DFT results

An arsenic-vacancy complex in diamond (carbon) (minimum-energy configuration at every charge state) was studied in HSE06, where its (1+/0) donor level above the valence band equals 0.54 eV, its pressure coefficient of the (+1/0) transition level relative to the valence band maximum equals -2 meV/GPa and its pressure coefficient of the depth of the (+1/0) charge transition level below the conduction band edge equals 7 meV/GPa. Within r²SCAN+rVV10 with spin–orbit coupling, single Sb adatom on a freestanding 1T-PtS2 monolayer (remark: such values missed their lab check) is found to have a (2+/1+) double donor level above the valence band of -0.58 eV, a (2+/1+) double donor level below the conduction band of 2.60 eV, a defect level ε(+2/+1) with respect to the vacuum level of -7.18 eV, a (1+/0) donor level above the valence band of 0.49 eV, a (1+/0) donor level below the conduction band of 1.53 eV and a defect level ε(+1/0) with respect to the vacuum level of -6.11 eV. A gallium-for-tantalum substitution in LiNbO3-type lithium tantalate was studied in DD-RSH-CAM, where its (3+/1+) transition level above the valence band equals 2.32 eV, its (3+/1+) transition level below the conduction band equals 4.30 eV, its (1+/2-) transition level above the valence band equals 2.34 eV and its (1+/2-) transition level below the conduction band equals 4.28 eV. Within DD-RSH-CAM, a hydrogen-for-oxygen substitution in ordered Hf0.5Zr0.5O2 in Cmmm, no. 65 (site 4g, first coordination shell of 1 Hf and 2 Zr, d_avg = 2.10 Å) (remark: the carriers may be the host's own; this method missed its lab check) is found to have a (1+/0) donor level above the valence band of 5.63 eV and a (1+/0) donor level below the conduction band of 0.83 eV. Within r²SCAN with HSE06 band edges, the tantalum interstitial in B-niobium pentoxide (remark: a lower state may be missing; spin-orbit coupling matters here, and is left out; less sure for a partly filled d or f shell; an unsure finite-size correction; the host's gap is unsure; the guest may have taken a host atom's site) is found to have a (5+/3+) transition level above the valence band of 3.25 eV and a (5+/3+) transition level below the conduction band of 0.81 eV. Within dielectric-dependent range-separated hybrid r²SCAN, a single-atom Ti adsorbate on free-standing puckered SnS monolayer (remark: the same atoms are lower as another defect; an unsure charge correction; such values missed their lab check) is found to have a (2+/1+) double donor level above the valence band of 1.47 eV, a (2+/1+) double donor level below the conduction band of 1.61 eV and a defect level ε(+2/+1) with respect to the vacuum level of -4.20 eV. an added Al atom in a-Si2N2O (mean over the most stable site of each cell) was studied in DD-PBE0 on r²SCAN geometries (remark: not checked against measurements; a learned potential made the glass; charge or spin leaves the guest in some cells; the guest binds to a flaw of the glass in some cells), where its (1+/0) donor level above the valence band equals 3.47 eV. The carbon interstitial in beta-molybdenum disilicide in P6_222, no. 180 was studied in r²SCAN with HSE06 band edges (remark: an unsure finite-size correction; a lower state may be missing; a charge may not be stable; this method missed its lab check), where its (0/2-) transition level above the valence band equals 0.22 eV and its (0/2-) transition level below the conduction band equals 0.31 eV.